First-principles data

crystal; space group; case; functional; work function [eV]
Mg2Pd3Zn4; C2/m; (100) surface, 8.3 Å film; vdW-DF-cx; 3.4
Y2Pd2Au intermetallic; P4/mbm; (100) facet, 14.8 Å film; rMS-RPBEl; 3.2